ωB97M-V//ωB97X-D3(BJ) run on gaseous SnCl2(OEt), name: dichloro(ethoxo)tin finished: Sn(5s) character of the hole left by vertical ionisation = 27 %, Cl(3p) character of the hole left by vertical ionisation = 27 %, Sn(5p) character of the hole left by vertical ionisation = 23 %, O(2p) character of the hole left by vertical ionisation = 15 %, RMS radius of the vertically ionized orbital = 2.1 angstrom